First-principles data

| Crystal | Symmetry | System | Method | Result |
|---|---|---|---|---|
| tetragonal CoCaN | P4<sub>2</sub>/mmc | temperature: 300 | HSE06 | share of the heat-carrying phonons' scattering that is by four-phonon collisions at 300 K by the Boltzmann equation in HSE06 8.3 %; free path beyond which half of the heat is carried at 300 K by the Boltzmann equation in HSE06 20.7 nm |
| triclinic CuGeF<sub>6</sub> | P-1 | temperature: 300 | HSE06 | share of the heat-carrying phonons' scattering that is by four-phonon collisions at 300 K by the Boltzmann equation in HSE06 18.7 %; free path beyond which half of the heat is carried at 300 K by the Boltzmann equation in HSE06 10.1 nm |
| rhombohedral Ge<sub>2</sub>SiAs | R-3m | temperature: 300 | HSE06+D3 | share of the heat-carrying phonons' scattering that is by four-phonon collisions at 300 K by the Boltzmann equation in HSE06 9.1 %; free path beyond which half of the heat is carried at 300 K by the Boltzmann equation in HSE06 109.3 nm |
| orthorhombic Pd<sub>3</sub>CuO<sub>4</sub> | Pmna | temperature: 300 | HSE06 | share of the heat-carrying phonons' scattering that is by four-phonon collisions at 300 K by the Boltzmann equation in HSE06 6.5 %; free path beyond which half of the heat is carried at 300 K by the Boltzmann equation in HSE06 212.7 nm |
| cubic NiO | - | temperature: 300 | HSE06 | share of the heat-carrying phonons' scattering that is by four-phonon collisions at 300 K by the Boltzmann equation in HSE06 9.6 %; free path beyond which half of the heat is carried at 300 K by the Boltzmann equation in HSE06 165.6 nm; rise in the lattice thermal conductivity in HSE06 at 300 K with one isotope of each element 3.5 % |
| monoclinic Cu<sub>2</sub>LuO<sub>4</sub> | C2/c | temperature: 300 | HSE06 | share of the heat-carrying phonons' scattering that is by four-phonon collisions at 300 K by the Boltzmann equation in HSE06 2.8 %; free path beyond which half of the heat is carried at 300 K by the Boltzmann equation in HSE06 91.0 nm |
| tetragonal PdCuO<sub>2</sub> | I4<sub>1</sub>22 | temperature: 300 | HSE06 | share of the heat-carrying phonons' scattering that is by four-phonon collisions at 300 K by the Boltzmann equation in HSE06 8.0 %; free path beyond which half of the heat is carried at 300 K by the Boltzmann equation in HSE06 231.3 nm; rise in the lattice thermal conductivity in HSE06 at 300 K with one isotope of each element 6.8 % |
| rhombohedral Cr<sub>2</sub>S<sub>3</sub> | R-3c | temperature: 300 | HSE06 | share of the heat-carrying phonons' scattering that is by four-phonon collisions at 300 K by the Boltzmann equation in HSE06 3.3 %; free path beyond which half of the heat is carried at 300 K by the Boltzmann equation in HSE06 83.4 nm |
| pyrochlore Mn<sub>2</sub>Lu<sub>2</sub>O<sub>7</sub> | - | temperature: 300 | HSE06 | share of the heat-carrying phonons' scattering that is by four-phonon collisions at 300 K by the Boltzmann equation in HSE06 17.2 %; free path beyond which half of the heat is carried at 300 K by the Boltzmann equation in HSE06 32.7 nm |
| orthorhombic Ti<sub>2</sub>O<sub>3</sub> | Immm | temperature: 300 | HSE06 | share of the heat-carrying phonons' scattering that is by four-phonon collisions at 300 K by the Boltzmann equation in HSE06 8.8 %; free path beyond which half of the heat is carried at 300 K by the Boltzmann equation in HSE06 41.2 nm; rise in the lattice thermal conductivity in HSE06 at 300 K with one isotope of each element 1.0 % |
| cubic Ni<sub>6</sub>SiO<sub>8</sub> | Fm-3m | temperature: 300 | HSE06 | share of the heat-carrying phonons' scattering that is by four-phonon collisions at 300 K by the Boltzmann equation in HSE06 3.8 %; free path beyond which half of the heat is carried at 300 K by the Boltzmann equation in HSE06 92.5 nm; rise in the lattice thermal conductivity in HSE06 at 300 K with one isotope of each element 1.6 % |
| Ni2SiO4 | Fd-3m | temperature: 300 | HSE06 | share of the heat-carrying phonons' scattering that is by four-phonon collisions at 300 K by the Boltzmann equation in HSE06 2.9 %; free path beyond which half of the heat is carried at 300 K by the Boltzmann equation in HSE06 115.4 nm; rise in the lattice thermal conductivity in HSE06 at 300 K with one isotope of each element 2.5 % |